Relaxed structures from a DFT study of these cases:
- dimethylbis(methylcyclopentadienyl)hafnium adsorbed on bare Ru(0001)
- the reaction Hf(MeCp)2Me2 → HfC7H10* + C6H7* + CH3* (in which further bonds part too; Hf(MeCp)2Me2 = dimethylbis(methylcyclopentadienyl)hafnium) on bare Ru(0001)
- the reaction Hf(MeCp)2Me2 → C14H19Hf* + H* (by C-H scission; Hf(MeCp)2Me2 = dimethylbis(methylcyclopentadienyl)hafnium) on bare Ru(0001)
- the reaction Hf(MeCp)2Me2 → Hf(MeCp)2Me* + Me* (Hf(MeCp)2Me2 = dimethylbis(methylcyclopentadienyl)hafnium) on bare Ru(0001)

They can include metastable forms and reference structures, such as a clean host or a free molecule. Learned potentials proposed many of the starting structures, and made any amorphous part.

A slab (C14H20HfRu100), relaxed in r2SCAN+rVV10 with the first 50 atoms held:
135
Lattice="13.485 0 0 -6.7425 11.6784 0 0 0 30" pbc="T T F"
Ru 0 1.557 6
Ru 2.697 1.557 6
Ru 5.394 1.557 6
Ru 8.091 1.557 6
Ru 10.788 1.557 6
Ru -1.348 3.893 6
Ru 1.348 3.893 6
Ru 4.045 3.893 6
Ru 6.742 3.893 6
Ru 9.44 3.893 6
Ru -2.697 6.228 6
Ru 0 6.228 6
Ru 2.697 6.228 6
Ru 5.394 6.228 6
Ru 8.091 6.228 6
Ru -4.045 8.564 6
Ru -1.348 8.564 6
Ru 1.348 8.564 6
Ru 4.045 8.564 6
Ru 6.742 8.564 6
Ru -5.394 10.9 6
Ru -2.697 10.9 6
Ru 0 10.9 6
Ru 2.697 10.9 6
Ru 5.394 10.9 6
Ru 1.348 0.779 8.126
Ru 4.045 0.779 8.126
Ru 6.742 0.779 8.126
Ru 9.44 0.779 8.126
Ru 12.136 0.779 8.126
Ru 0 3.114 8.126
Ru 2.697 3.114 8.126
Ru 5.394 3.114 8.126
Ru 8.091 3.114 8.126
Ru 10.788 3.114 8.126
Ru -1.348 5.45 8.126
Ru 1.348 5.45 8.126
Ru 4.045 5.45 8.126
Ru 6.742 5.45 8.126
Ru 9.44 5.45 8.126
Ru -2.697 7.786 8.126
Ru 0 7.786 8.126
Ru 2.697 7.786 8.126
Ru 5.394 7.786 8.126
Ru 8.091 7.786 8.126
Ru -4.045 10.121 8.126
Ru -1.348 10.121 8.126
Ru 1.348 10.121 8.126
Ru 4.045 10.121 8.126
Ru 6.742 10.121 8.126
Ru 2.698 1.56 10.247
Ru 5.395 1.556 10.248
Ru 4.045 3.891 10.248
Ru 6.735 3.897 10.249
Ru -2.694 6.23 10.241
Ru 5.392 6.227 10.249
Ru 8.091 6.231 10.249
Ru -4.04 8.566 10.24
Ru -1.349 8.566 10.248
Ru 4.039 8.56 10.245
Ru 6.747 8.56 10.241
Ru -5.385 10.902 10.246
Ru 0.003 10.902 10.247
Ru 5.393 10.909 10.197
Ru -0.018 1.554 10.257
Ru 8.091 1.559 10.264
Ru 10.797 1.554 10.31
Ru -1.346 3.883 10.263
Ru 1.351 3.895 10.255
Ru 9.442 3.888 10.254
Ru -0.002 6.231 10.261
Ru 2.689 6.227 10.252
Ru 1.345 8.567 10.252
Ru -2.696 10.896 10.251
Ru 2.7 10.907 10.275
Ru 1.391 0.792 12.289
Ru 4.045 0.775 12.301
Ru 6.692 0.769 12.29
Ru 0.027 3.103 12.318
Ru 2.709 3.111 12.293
Ru 5.374 3.116 12.289
Ru 8.044 3.135 12.308
Ru -1.314 5.481 12.293
Ru 1.359 5.457 12.297
Ru 4.039 5.456 12.3
Ru 6.727 5.472 12.291
Ru 9.4 5.507 12.273
Ru 5.391 7.734 12.282
Ru -2.7 7.796 12.297
Ru 0 7.801 12.305
Ru 2.689 7.774 12.298
Ru 8.097 7.78 12.293
Ru -4.026 10.115 12.295
Ru -1.345 10.129 12.303
Ru 1.327 10.087 12.294
Ru 4.045 10.099 12.306
Ru 6.778 10.113 12.299
Ru 9.409 0.796 12.389
Ru 10.816 3.14 12.388
Ru 12.151 0.755 12.453
H 10.344 4.376 13.784
C 5.477 10.865 13.925
H 8.447 0.397 14.108
H 4.614 10.079 14.066
H 6.457 10.182 14.07
H 8.376 3.68 14.302
H 0.771 3.499 14.621
C 11.04 3.97 14.63
H -1.574 4.638 14.634
H 1.209 0.842 14.75
C 9.159 0.792 14.882
Hf 11.548 1.779 15.04
H 7.038 2.733 15.016
H 5.499 11.167 14.987
C 8.044 3.115 15.206
C 0.593 1.424 15.43
C 0.358 2.813 15.36
H 10.38 4.298 15.442
H 3.369 10.564 15.525
C 8.96 2.016 15.587
C 3.167 11.603 15.729
H 7.977 3.882 15.981
H 7.317 10.542 16.361
C -0.42 3.174 16.489
C -0.044 0.905 16.581
H -0.747 4.17 16.744
C 9.675 1.925 16.796
C 10.232 0.623 16.897
C 6.849 11.19 17.104
C -0.662 2.008 17.237
H 5.901 10.735 17.4
H 9.738 2.704 17.543
H 10.775 0.228 17.74
H -5.99 11.19 17.986
H 12.287 1.963 18.173

A slab (C14H20HfRu100), relaxed in r2SCAN+rVV10 with the first 50 atoms held:
135
Lattice="13.485 0 0 -6.7425 11.6784 0 0 0 30" pbc="T T F"
Ru 0 1.557 6
Ru 2.697 1.557 6
Ru 5.394 1.557 6
Ru 8.091 1.557 6
Ru 10.788 1.557 6
Ru -1.348 3.893 6
Ru 1.348 3.893 6
Ru 4.045 3.893 6
Ru 6.742 3.893 6
Ru 9.44 3.893 6
Ru -2.697 6.228 6
Ru 0 6.228 6
Ru 2.697 6.228 6
Ru 5.394 6.228 6
Ru 8.091 6.228 6
Ru -4.045 8.564 6
Ru -1.348 8.564 6
Ru 1.348 8.564 6
Ru 4.045 8.564 6
Ru 6.742 8.564 6
Ru -5.394 10.9 6
Ru -2.697 10.9 6
Ru 0 10.9 6
Ru 2.697 10.9 6
Ru 5.394 10.9 6
Ru 1.348 0.779 8.126
Ru 4.045 0.779 8.126
Ru 6.742 0.779 8.126
Ru 9.44 0.779 8.126
Ru 12.136 0.779 8.126
Ru 0 3.114 8.126
Ru 2.697 3.114 8.126
Ru 5.394 3.114 8.126
Ru 8.091 3.114 8.126
Ru 10.788 3.114 8.126
Ru -1.348 5.45 8.126
Ru 1.348 5.45 8.126
Ru 4.045 5.45 8.126
Ru 6.742 5.45 8.126
Ru 9.44 5.45 8.126
Ru -2.697 7.786 8.126
Ru 0 7.786 8.126
Ru 2.697 7.786 8.126
Ru 5.394 7.786 8.126
Ru 8.091 7.786 8.126
Ru -4.045 10.121 8.126
Ru -1.348 10.121 8.126
Ru 1.348 10.121 8.126
Ru 4.045 10.121 8.126
Ru 6.742 10.121 8.126
Ru 0.001 1.561 10.247
Ru 8.094 1.558 10.249
Ru -1.346 3.891 10.249
Ru 1.339 3.888 10.238
Ru 4.056 3.897 10.232
Ru 9.438 3.895 10.242
Ru -4.038 8.564 10.247
Ru 6.742 8.565 10.198
Ru 0.002 10.9 10.248
Ru 2.696 10.9 10.242
Ru 2.693 1.545 10.254
Ru 5.39 1.555 10.255
Ru 10.789 1.558 10.251
Ru 6.737 3.895 10.253
Ru -2.699 6.223 10.254
Ru -0.006 6.231 10.253
Ru 2.706 6.24 10.267
Ru 5.394 6.232 10.257
Ru 8.09 6.229 10.27
Ru 4.052 8.545 10.264
Ru -1.346 8.562 10.258
Ru 1.343 8.564 10.254
Ru -5.397 10.908 10.254
Ru -2.695 10.902 10.253
Ru 5.393 10.901 10.256
Ru 1.342 0.774 12.3
Ru 4.04 0.764 12.302
Ru 6.742 0.777 12.296
Ru 9.442 0.78 12.302
Ru 12.132 0.794 12.298
Ru -0.042 3.09 12.294
Ru 2.709 3.087 12.301
Ru 5.416 3.07 12.291
Ru 8.109 3.076 12.284
Ru 10.786 3.114 12.302
Ru -1.373 5.45 12.303
Ru 1.317 5.441 12.307
Ru 9.479 5.443 12.293
Ru -2.682 7.785 12.299
Ru -0.041 7.795 12.297
Ru 8.11 7.797 12.307
Ru -4.006 10.144 12.289
Ru -1.35 10.119 12.303
Ru 6.736 10.142 12.313
Ru 1.328 10.154 12.286
Ru 4.018 10.159 12.28
Ru 3.955 5.423 12.403
Ru 6.74 5.417 12.375
Ru 2.698 7.819 12.382
Ru 5.427 7.803 12.396
C 2.764 4.673 14.028
C 6.663 8.533 13.999
H 7.611 4.832 14.064
H 7.758 8.17 14.137
H 1.876 8.365 14.129
H 2.682 3.526 14.172
H 1.684 5.045 14.173
H 6.735 9.686 14.158
H 5.385 3.361 14.664
Hf 4.752 6.627 14.735
H 4.079 9.86 14.71
C 6.779 5.116 14.774
C 2.699 8.101 14.845
H 6.352 8.33 15.05
H 3.123 4.877 15.058
C 5.733 4.247 15.193
C 3.749 8.972 15.243
C 6.974 6.061 15.826
H 1.766 6.391 15.931
H 7.759 6.8 15.861
C 2.541 7.14 15.886
C 5.248 4.669 16.443
C 4.271 8.537 16.475
H 3.722 3.186 16.679
H 5.791 10.031 16.689
C 6.037 5.79 16.835
C 3.503 7.405 16.873
C 4.218 3.961 17.263
C 5.318 9.243 17.277
H 6.1 8.573 17.64
H 3.452 4.632 17.657
H 5.954 6.312 17.776
H 3.616 6.87 17.804
H 4.692 3.474 18.119
H 4.865 9.714 18.152

A slab (C14H20HfRu100), relaxed in r2SCAN+rVV10 with the first 50 atoms held:
135
Lattice="13.485 0 0 -6.7425 11.6784 0 0 0 30" pbc="T T F"
Ru 0 1.557 6
Ru 2.697 1.557 6
Ru 5.394 1.557 6
Ru 8.091 1.557 6
Ru 10.788 1.557 6
Ru -1.348 3.893 6
Ru 1.348 3.893 6
Ru 4.045 3.893 6
Ru 6.742 3.893 6
Ru 9.44 3.893 6
Ru -2.697 6.228 6
Ru 0 6.228 6
Ru 2.697 6.228 6
Ru 5.394 6.228 6
Ru 8.091 6.228 6
Ru -4.045 8.564 6
Ru -1.348 8.564 6
Ru 1.348 8.564 6
Ru 4.045 8.564 6
Ru 6.742 8.564 6
Ru -5.394 10.9 6
Ru -2.697 10.9 6
Ru 0 10.9 6
Ru 2.697 10.9 6
Ru 5.394 10.9 6
Ru 1.348 0.779 8.126
Ru 4.045 0.779 8.126
Ru 6.742 0.779 8.126
Ru 9.44 0.779 8.126
Ru 12.136 0.779 8.126
Ru 0 3.114 8.126
Ru 2.697 3.114 8.126
Ru 5.394 3.114 8.126
Ru 8.091 3.114 8.126
Ru 10.788 3.114 8.126
Ru -1.348 5.45 8.126
Ru 1.348 5.45 8.126
Ru 4.045 5.45 8.126
Ru 6.742 5.45 8.126
Ru 9.44 5.45 8.126
Ru -2.697 7.786 8.126
Ru 0 7.786 8.126
Ru 2.697 7.786 8.126
Ru 5.394 7.786 8.126
Ru 8.091 7.786 8.126
Ru -4.045 10.121 8.126
Ru -1.348 10.121 8.126
Ru 1.348 10.121 8.126
Ru 4.045 10.121 8.126
Ru 6.742 10.121 8.126
Ru 0.003 1.56 10.247
Ru 5.396 1.558 10.249
Ru 10.782 1.564 10.243
Ru -1.35 3.895 10.242
Ru 8.09 6.231 10.249
Ru -4.045 8.562 10.25
Ru 1.349 8.562 10.245
Ru 5.391 10.896 10.238
Ru 2.7 1.557 10.257
Ru 8.089 1.557 10.263
Ru 1.348 3.894 10.253
Ru 4.047 3.894 10.25
Ru 6.743 3.894 10.253
Ru 9.442 3.893 10.253
Ru -2.694 6.23 10.252
Ru -0.002 6.229 10.251
Ru 2.696 6.229 10.253
Ru 5.395 6.226 10.261
Ru -1.35 8.563 10.252
Ru 4.044 8.564 10.261
Ru 6.748 8.569 10.262
Ru -5.399 10.894 10.262
Ru -2.697 10.9 10.252
Ru -0.003 10.899 10.254
Ru 2.695 10.9 10.254
Ru 1.4 0.808 12.285
Ru 4.044 0.776 12.305
Ru 6.744 0.774 12.305
Ru 9.394 0.814 12.306
Ru 12.163 0.788 12.306
Ru 0.01 3.14 12.295
Ru 2.692 3.115 12.305
Ru 5.394 3.116 12.302
Ru 8.096 3.118 12.305
Ru 10.784 3.153 12.296
Ru -1.348 5.447 12.307
Ru 1.347 5.448 12.305
Ru 4.035 5.44 12.302
Ru 6.752 5.438 12.299
Ru 9.438 5.448 12.302
Ru 5.398 7.737 12.307
Ru -2.698 7.786 12.306
Ru 0.003 7.786 12.304
Ru 2.667 7.761 12.296
Ru 8.128 7.772 12.298
Ru -4.027 10.117 12.302
Ru -1.352 10.121 12.303
Ru 1.306 10.109 12.295
Ru 4.011 10.098 12.335
Ru 6.767 10.124 12.35
C 4.22 11.622 14.315
H 5.415 7.549 14.41
C 12.366 0.343 14.456
H 10.127 0.622 14.501
C 4.144 10.189 14.578
H -0.769 1.349 14.66
C 6.392 10.789 14.702
C 5.488 9.695 14.787
H 3.252 9.671 14.906
H -6.038 10.746 14.94
C 5.817 8.291 15.144
H 6.89 8.127 15.228
H -0.114 3.304 15.527
H -1.813 3.309 16.015
H 5.324 7.997 16.073
H 1.234 1.143 16.257
C -0.785 3.271 16.389
H 9.052 0.061 16.499
H 9.647 1.715 16.624
Hf 5.087 11.542 16.756
C 9.784 0.698 17.01
H -0.62 4.189 16.959
C 0.508 1.12 17.059
C -0.526 2.07 17.241
H 3.958 9.026 17.36
C 4.687 9.664 17.872
C 0.424 0.15 18.084
H 9.508 0.723 18.069
H 5.56 9.051 18.117
H -5.674 10.97 18.204
C 12.234 1.676 18.398
H 11.384 2.199 18.808
H 4.234 9.956 18.827
C 12.826 0.502 18.922
H 5.759 11.639 19.796

A slab (C14H20HfRu100), relaxed in r2SCAN+rVV10 with the first 50 atoms held:
135
Lattice="13.485 0 0 -6.7425 11.6784 0 0 0 30" pbc="T T F"
Ru 0 1.557 6
Ru 2.697 1.557 6
Ru 5.394 1.557 6
Ru 8.091 1.557 6
Ru 10.788 1.557 6
Ru -1.348 3.893 6
Ru 1.348 3.893 6
Ru 4.045 3.893 6
Ru 6.742 3.893 6
Ru 9.44 3.893 6
Ru -2.697 6.228 6
Ru 0 6.228 6
Ru 2.697 6.228 6
Ru 5.394 6.228 6
Ru 8.091 6.228 6
Ru -4.045 8.564 6
Ru -1.348 8.564 6
Ru 1.348 8.564 6
Ru 4.045 8.564 6
Ru 6.742 8.564 6
Ru -5.394 10.9 6
Ru -2.697 10.9 6
Ru 0 10.9 6
Ru 2.697 10.9 6
Ru 5.394 10.9 6
Ru 1.348 0.779 8.126
Ru 4.045 0.779 8.126
Ru 6.742 0.779 8.126
Ru 9.44 0.779 8.126
Ru 12.136 0.779 8.126
Ru 0 3.114 8.126
Ru 2.697 3.114 8.126
Ru 5.394 3.114 8.126
Ru 8.091 3.114 8.126
Ru 10.788 3.114 8.126
Ru -1.348 5.45 8.126
Ru 1.348 5.45 8.126
Ru 4.045 5.45 8.126
Ru 6.742 5.45 8.126
Ru 9.44 5.45 8.126
Ru -2.697 7.786 8.126
Ru 0 7.786 8.126
Ru 2.697 7.786 8.126
Ru 5.394 7.786 8.126
Ru 8.091 7.786 8.126
Ru -4.045 10.121 8.126
Ru -1.348 10.121 8.126
Ru 1.348 10.121 8.126
Ru 4.045 10.121 8.126
Ru 6.742 10.121 8.126
Ru 10.787 1.563 10.248
Ru 4.043 3.891 10.249
Ru 9.437 3.891 10.246
Ru 6.741 8.563 10.244
Ru -2.697 10.901 10.249
Ru 2.697 10.905 10.249
Ru 5.399 10.897 10.247
Ru 0.007 1.561 10.257
Ru 2.695 1.555 10.255
Ru 5.392 1.555 10.258
Ru 8.088 1.557 10.257
Ru -1.35 3.894 10.252
Ru 1.345 3.891 10.255
Ru 6.743 3.893 10.256
Ru -2.697 6.232 10.252
Ru -0.001 6.228 10.25
Ru 2.693 6.228 10.258
Ru 5.394 6.228 10.254
Ru 8.09 6.229 10.25
Ru -4.043 8.562 10.251
Ru -1.353 8.563 10.251
Ru 1.347 8.566 10.254
Ru 4.044 8.558 10.252
Ru -5.396 10.899 10.252
Ru 0.002 10.896 10.258
Ru 1.353 0.777 12.304
Ru 4.044 0.774 12.305
Ru 6.709 0.788 12.3
Ru 9.418 0.808 12.343
Ru 12.168 0.795 12.317
Ru 0 3.12 12.306
Ru 2.695 3.113 12.304
Ru 5.392 3.117 12.302
Ru 8.075 3.139 12.299
Ru 10.793 3.166 12.291
Ru -1.35 5.449 12.303
Ru 9.436 5.447 12.303
Ru 1.345 5.453 12.306
Ru 4.045 5.451 12.303
Ru 6.744 5.455 12.306
Ru 2.688 7.75 12.295
Ru -2.699 7.786 12.306
Ru -0.004 7.785 12.305
Ru 5.406 7.759 12.296
Ru 8.087 7.786 12.304
Ru -4.048 10.123 12.303
Ru -1.357 10.115 12.303
Ru 1.316 10.092 12.301
Ru 4.035 10.093 12.32
Ru 6.787 10.101 12.293
C 10.848 0.077 14.198
H 11.842 0.591 14.288
C 9.618 0.753 14.624
C 3.95 10.344 14.566
H 4.765 9.639 14.673
H 6.678 0.114 14.765
H 9.546 1.813 14.833
C 2.635 10.198 15.153
C 1.989 11.44 15.189
H 6.676 8.699 15.52
H 2.204 9.259 15.474
H 7.163 10.395 15.522
C 7.344 0.032 15.642
H 11.864 2.286 15.861
H -0.222 1.238 16.064
H 7.271 0.972 16.187
C 6.968 9.53 16.166
H 0.215 10.899 16.259
C 12.287 1.494 16.492
H 7.922 9.263 16.625
H 4.357 8.303 16.767
Hf 4.11 11.48 16.759
C 5.932 9.807 17.209
H 8.981 1.789 17.393
C 4.704 9.121 17.383
H -1.003 1.932 17.477
C 9.387 0.95 17.968
C 5.999 10.8 18.222
H 8.54 0.371 18.349
H 6.815 11.491 18.363
C 4.017 9.688 18.482
H 9.898 1.376 18.838
H 3.047 9.39 18.849
C 4.825 10.722 19.008
H 4.581 11.349 19.85

A slab (C14H20HfRu100), relaxed in r2SCAN+rVV10 with the first 50 atoms held:
135
Lattice="13.485 0 0 -6.7425 11.6784 0 0 0 30" pbc="T T F"
Ru 0 1.557 6
Ru 2.697 1.557 6
Ru 5.394 1.557 6
Ru 8.091 1.557 6
Ru 10.788 1.557 6
Ru -1.348 3.893 6
Ru 1.348 3.893 6
Ru 4.045 3.893 6
Ru 6.742 3.893 6
Ru 9.44 3.893 6
Ru -2.697 6.228 6
Ru 0 6.228 6
Ru 2.697 6.228 6
Ru 5.394 6.228 6
Ru 8.091 6.228 6
Ru -4.045 8.564 6
Ru -1.348 8.564 6
Ru 1.348 8.564 6
Ru 4.045 8.564 6
Ru 6.742 8.564 6
Ru -5.394 10.9 6
Ru -2.697 10.9 6
Ru 0 10.9 6
Ru 2.697 10.9 6
Ru 5.394 10.9 6
Ru 1.348 0.779 8.126
Ru 4.045 0.779 8.126
Ru 6.742 0.779 8.126
Ru 9.44 0.779 8.126
Ru 12.136 0.779 8.126
Ru 0 3.114 8.126
Ru 2.697 3.114 8.126
Ru 5.394 3.114 8.126
Ru 8.091 3.114 8.126
Ru 10.788 3.114 8.126
Ru -1.348 5.45 8.126
Ru 1.348 5.45 8.126
Ru 4.045 5.45 8.126
Ru 6.742 5.45 8.126
Ru 9.44 5.45 8.126
Ru -2.697 7.786 8.126
Ru 0 7.786 8.126
Ru 2.697 7.786 8.126
Ru 5.394 7.786 8.126
Ru 8.091 7.786 8.126
Ru -4.045 10.121 8.126
Ru -1.348 10.121 8.126
Ru 1.348 10.121 8.126
Ru 4.045 10.121 8.126
Ru 6.742 10.121 8.126
Ru 2.694 1.561 10.25
Ru 8.093 1.55 10.237
Ru 6.741 3.892 10.248
Ru 9.44 3.892 10.248
Ru -2.703 6.228 10.234
Ru 5.401 6.225 10.232
Ru 8.091 6.23 10.244
Ru -1.344 8.573 10.224
Ru 4.033 8.569 10.24
Ru 6.758 8.571 10.24
Ru -0.002 1.562 10.252
Ru 5.399 1.559 10.256
Ru 10.781 1.557 10.253
Ru -1.353 3.885 10.257
Ru 1.35 3.887 10.251
Ru 4.047 3.885 10.257
Ru 0.019 6.229 10.258
Ru 2.68 6.243 10.281
Ru -4.059 8.565 10.254
Ru 1.351 8.557 10.254
Ru -5.395 10.905 10.253
Ru -2.697 10.899 10.252
Ru 0.002 10.889 10.255
Ru 2.696 10.887 10.266
Ru 5.398 10.898 10.252
Ru 1.347 0.784 12.303
Ru 4.043 0.776 12.301
Ru 6.727 0.803 12.29
Ru 9.451 0.807 12.291
Ru 12.139 0.779 12.297
Ru -0.003 3.091 12.296
Ru 2.697 3.092 12.296
Ru 5.405 3.097 12.302
Ru 8.091 3.113 12.303
Ru 10.774 3.094 12.303
Ru -1.372 5.421 12.288
Ru 1.35 5.42 12.335
Ru 4.067 5.436 12.305
Ru 6.785 5.424 12.286
Ru 9.406 5.43 12.29
Ru -2.717 7.82 12.293
Ru 5.406 7.797 12.291
Ru 8.089 7.785 12.296
Ru -4.058 10.133 12.298
Ru 6.761 10.132 12.293
Ru -1.377 10.165 12.286
Ru 4.064 10.164 12.302
Ru -0.063 7.721 12.408
Ru 1.349 10.097 12.382
Ru 2.738 7.717 12.475
C 4.152 7.137 14.032
H 1.361 11.094 13.999
C -1.309 7.213 14.092
H 5.234 7.572 14.135
H -2.318 7.769 14.177
H 4.302 6.047 14.287
H -1.575 6.133 14.251
H 4.188 9.795 14.509
H 0.018 4.435 14.737
H 2.66 4.753 14.715
C 1.25 10.196 14.71
Hf 1.072 7.627 14.881
H -0.965 10.12 14.948
H 3.761 7.55 14.97
H -1.041 7.487 15.158
C 0.579 5.075 15.407
C 1.978 5.258 15.386
C 0.017 9.895 15.351
C 3.751 10.153 15.459
H 3.896 11.237 15.474
C 2.31 9.821 15.601
H -2.054 5.386 16.226
H 4.347 9.712 16.261
C 0.043 5.783 16.514
C 2.319 6.109 16.467
C 0.297 9.276 16.583
C 1.713 9.246 16.735
H 3.316 6.394 16.765
C -1.368 5.723 17.003
C 1.126 6.404 17.168
H -0.43 8.945 17.309
H -1.721 6.685 17.38
H 2.254 8.884 17.596
H -1.441 5.007 17.827
H 1.048 6.986 18.073

A slab (C14H20HfRu100), relaxed in r2SCAN+rVV10 with the first 50 atoms held:
135
Lattice="13.485 0 0 -6.7425 11.6784 0 0 0 30" pbc="T T F"
Ru 0 1.557 6
Ru 2.697 1.557 6
Ru 5.394 1.557 6
Ru 8.091 1.557 6
Ru 10.788 1.557 6
Ru -1.348 3.893 6
Ru 1.348 3.893 6
Ru 4.045 3.893 6
Ru 6.742 3.893 6
Ru 9.44 3.893 6
Ru -2.697 6.228 6
Ru 0 6.228 6
Ru 2.697 6.228 6
Ru 5.394 6.228 6
Ru 8.091 6.228 6
Ru -4.045 8.564 6
Ru -1.348 8.564 6
Ru 1.348 8.564 6
Ru 4.045 8.564 6
Ru 6.742 8.564 6
Ru -5.394 10.9 6
Ru -2.697 10.9 6
Ru 0 10.9 6
Ru 2.697 10.9 6
Ru 5.394 10.9 6
Ru 1.348 0.779 8.126
Ru 4.045 0.779 8.126
Ru 6.742 0.779 8.126
Ru 9.44 0.779 8.126
Ru 12.136 0.779 8.126
Ru 0 3.114 8.126
Ru 2.697 3.114 8.126
Ru 5.394 3.114 8.126
Ru 8.091 3.114 8.126
Ru 10.788 3.114 8.126
Ru -1.348 5.45 8.126
Ru 1.348 5.45 8.126
Ru 4.045 5.45 8.126
Ru 6.742 5.45 8.126
Ru 9.44 5.45 8.126
Ru -2.697 7.786 8.126
Ru 0 7.786 8.126
Ru 2.697 7.786 8.126
Ru 5.394 7.786 8.126
Ru 8.091 7.786 8.126
Ru -4.045 10.121 8.126
Ru -1.348 10.121 8.126
Ru 1.348 10.121 8.126
Ru 4.045 10.121 8.126
Ru 6.742 10.121 8.126
Ru 2.695 1.557 10.248
Ru 8.094 1.559 10.246
Ru -2.695 6.23 10.243
Ru -0.003 6.229 10.244
Ru 5.398 6.232 10.248
Ru -1.355 8.562 10.241
Ru 1.349 8.562 10.241
Ru 6.741 8.565 10.249
Ru -0.001 1.558 10.253
Ru 5.393 1.56 10.254
Ru 10.787 1.558 10.25
Ru -1.35 3.896 10.254
Ru 1.35 3.891 10.259
Ru 4.047 3.892 10.254
Ru 6.743 3.893 10.251
Ru 9.437 3.895 10.251
Ru 2.698 6.237 10.259
Ru 8.092 6.225 10.25
Ru -4.044 8.562 10.253
Ru 4.049 8.557 10.258
Ru -5.395 10.899 10.252
Ru -2.698 10.902 10.259
Ru 0.001 10.899 10.252
Ru 2.697 10.905 10.259
Ru 5.4 10.903 10.26
Ru 1.347 0.778 12.302
Ru 4.05 0.778 12.304
Ru 6.73 0.808 12.296
Ru 9.436 0.828 12.295
Ru 12.145 0.799 12.3
Ru -0.006 3.117 12.305
Ru 2.698 3.117 12.303
Ru 5.395 3.115 12.305
Ru 8.091 3.111 12.306
Ru 10.789 3.114 12.304
Ru -1.368 5.435 12.296
Ru 1.34 5.397 12.284
Ru 4.063 5.431 12.297
Ru 6.742 5.451 12.305
Ru 9.443 5.453 12.305
Ru -2.726 7.772 12.298
Ru 5.434 7.756 12.296
Ru 8.09 7.788 12.302
Ru -4.047 10.117 12.305
Ru -1.406 10.142 12.286
Ru 1.341 10.148 12.313
Ru 4.087 10.145 12.316
Ru 6.766 10.121 12.298
Ru 0.002 7.777 12.368
Ru 2.713 7.76 12.351
H 4.118 10.518 14.237
C 0.132 8.819 14.393
C 0.738 7.486 14.461
C 1.218 9.809 14.55
C 2.193 7.681 14.604
H -0.906 9.038 14.612
C 2.468 9.088 14.641
H 0.23 6.586 14.781
H 1.082 10.844 14.841
H 2.874 6.923 14.965
C 3.778 9.716 14.962
H 4.573 8.983 15.08
H -2.953 9.047 15.468
H 3.707 10.321 15.87
H -2.419 7.446 15.991
H -1.206 10.967 16.048
C -2.7 8.444 16.344
Hf 0.8 8.579 16.749
H 1.454 5.86 16.833
H -3.615 8.326 16.929
C -1 10.333 16.902
H -0.291 5.948 17.066
C -1.63 9.091 17.166
C 0.657 6.435 17.321
H 3.557 8.392 17.352
C 2.716 8.915 17.819
C -0.062 10.595 17.927
H 3.015 9.954 17.988
H 0.584 11.458 17.994
H 0.789 6.321 18.402
C -1.073 8.592 18.373
H -1.346 7.663 18.849
H 2.579 8.471 18.812
C -0.115 9.521 18.845
H 0.484 9.419 19.736
